RbSc15O4 (P-6m2, hexagonal) was studied in r²SCAN, where its calculated band gap E_g equals 0.00 eV.
chlorargyrite (AgCl) was studied in HSE, where its calculated band gap E_g equals 2.40 eV. Experiment gives AgCl (Fm-3m) a band gap of 3.3 eV (face-centred cubic).